Calculated properties

Compound & Space group & Case & Theory & Result & experiment \\
\hline
Al$_{4}$Ga$_{3}$P$_{2}$As$_{5}$ & #8 & (010) biaxial strain, ε = -1% & DFT (PBEsol) & unit-cell edge length a 17.11 Å; b-axis length 3.993 Å; unit-cell parameter c 9.617 Å; ρ$_{calc}$ 4.108 g/cm^3; average nearest-neighbor distance 2.398 Å; shortest As–X distance (X in the first shell) 2.427 Å & - \\
Ni$_{2}$H & #166 & uniaxial strain ε = +1% along [0001] & DFT (PBE) & unit-cell edge length a 2.554 Å; unit-cell parameter c 12.69 Å; ρ$_{calc}$ 8.226 g/cm^3; average nearest-neighbor distance 1.835 Å; shortest H–X distance (X in the first shell) 1.835 Å; maximum first-shell H–neighbour separation r$_{max}$ 1.835 Å & - \\
high quartz (SiO$_{2}$) & - & uniaxial strain ε = -1.5% along [1$\bar{1}$00] & DFT (PBEsol) & unit-cell edge length a 5.032 Å; unit-cell parameter c 5.610 Å; ρ$_{calc}$ 2.413 g/cm^3; average nearest-neighbor distance 1.615 Å; shortest O–X distance (X in the first shell) 1.614 Å; maximum first-shell O–neighbour separation r$_{max}$ 1.617 Å & unstrained SiO2 (high quartz (hexagonal), P6222): a = 5.01, c = 5.47 Å (high-temperature form); unstrained SiO2 (high quartz (hexagonal, called α in source), P6222): density 2.533 g/cm³ (high-temperature form) \\
4H-ZnS & P63mc & - & DFT (PBEsol) & unit-cell edge length a 3.786 Å; unit-cell parameter c 12.40 Å; ρ$_{calc}$ 4.205 g/cm^3; average nearest-neighbor distance 2.320 Å; shortest Zn–X distance (X in the first shell) 2.319 Å; maximum first-shell Zn–neighbour separation r$_{max}$ 2.325 Å & a = 3.81, c = 12.46 Å (4H); ZnS (α (hexagonal), P63mc): density 4.09 g/cm³ (theoretical density) \\